[r2SCAN] lutetium iridium boride Lu3Ir7B2 [I4/mmm]: magnetic moment = 0.00 μB per atom
[r²SCAN+rVV10] Cs2SnSb2S6 [P-3]: formation enthalpy = -0.81 eV atom⁻¹
[r2SCAN] lead gold fluoride PbAuF8 [P1]: calculated density = 5.92 g cm⁻³, decomposition energy ΔEd (compound minus competing phases) = 24 meV atom⁻¹, cohesive energy (E_coh) = 2.84 eV atom⁻¹
[a test of r²SCAN+U+rVV10's magnetic order (no splitting calculated)] cobalt chromium chloride Co2CrCl6 [C2/m]: average altermagnetic splitting ⟨ΔE⟩ from HSE06 = 0.000 eV
[r²SCAN+rVV10] Li2Ru [Ibam]: calculated density = 3.48 g cm⁻³, cohesive energy (E_coh) = 3.03 eV atom⁻¹, total density of states (TDOS) at EF = 0.603 per eV per atom
[HSE06 under pressure (with r²SCAN+rVV10's cells and pressures)] cesium yttrium zinc telluride CsYZnTe3 [Cmcm]: change in the lowest direct HSE06 energy gap per unit volumetric strain = 1.14 eV
[HSE06+D3] ordered Hg0.8Cd0.2O [C2]: atomic volume = 14.9 A^3/atom
[r²SCAN+rVV10] thallium silver hafnium selenide Tl2Ag2HfSe4 [P42/mcm]: calculated density = 7.37 g cm⁻³, decomposition energy ΔEd (compound minus competing phases) = 50 meV atom⁻¹, cohesive energy (E_coh) = 3.85 eV atom⁻¹
[r2SCAN] UAsS [P4/nmm]: calculated density = 8.90 g cm⁻³, total density of states (TDOS) at EF = 0.54 per eV per atom; vs experiment: density 9.326 g/cm³ (PbFCl type, X-ray diffraction)
[r²SCAN+U] cesium molybdenum oxide CsMo3O8 [P-3m1]: calculated band gap = 2.45 eV
[r2SCAN] Fe5Sn intermetallic [F-43m]: magnetic moment = 2.09 μB per atom
[r2SCAN] cesium cobalt oxide CsCoO2 [Cc]: formation enthalpy = -1.41 eV atom⁻¹
[r²SCAN+U] BiCoO3 [Pbcm]: calculated density = 7.93 g cm⁻³
[r²SCAN+U] rubidium chromium fluoride RbCrF3 [P-62m]: atomic volume = 17.9 A^3/atom
[r2SCAN] thorium carbide Th3C [P-3m1]: compression modulus = 56 GPa
[r2SCAN] CaPt(CN)2 [Immm]: atomic volume = 17.0 A^3/atom
[r2SCAN] ScFe6Be6 intermetallic [Immm]: calculated density = 5.25 g cm⁻³, decomposition energy ΔEd (compound minus competing phases) = 142 meV atom⁻¹, cohesive energy (E_coh) = 4.27 eV atom⁻¹, total density of states (TDOS) at EF = 0.38 per eV per atom
[r²SCAN+rVV10] potassium tin sulfide K2SnS2 [P21/m] (remark: the crystal is unstable): decomposition energy for release of solid S = 0.43 eV per S atom
[r²SCAN+U] lithium manganese oxide Li3Mn4O8 [C2/m] (remark: the magnetic order is undecided): magnetic moment = 0.00 μB per atom
[HSE06] rubidium copper antimonide Rb2CuSb [Cmcm]: calculated band gap = 1.74 eV
[r2SCAN] La2CoMnO6 (lanthanum cobalt manganite) [C2/m]: calculated density = 6.94 g cm⁻³, cohesive energy (E_coh) = 6.11 eV atom⁻¹
[PBE] Mn3Fe9B2P4 [P-62m]: formation enthalpy = -0.43 eV atom⁻¹
[PBE] thallium silver selenide TlAg3Se2 [C2/m]: calculated minimum direct band gap = 0.51 eV
[r2SCAN] YMn2Al3 intermetallic [Cmmm]: calculated density = 4.35 g cm⁻³, decomposition energy ΔEd (compound minus competing phases) = 50 meV atom⁻¹, cohesive energy (E_coh) = 3.92 eV atom⁻¹, total density of states (TDOS) at EF = 0.51 per eV per atom